amorphous-phase InGaZnO4, O atom (bonded to 1 In, 1 Ga and 1 Zn; to 1 In, 1 Ga and 2 Zn without the defect; 1.72 Å from the defect) at interstitial H (charge +1; as a hydroxyl; nearest metals Zn at 2.2 Å, Zn at 2.4 Å, Zn at 2.7 Å, In at 2.7 Å and In at 2.9 Å); LAK on r2SCAN geometries (remark: such values missed their lab check; a learned potential made the glass); C_Q (e²qQ/h) of ¹⁷O: 2.79 MHz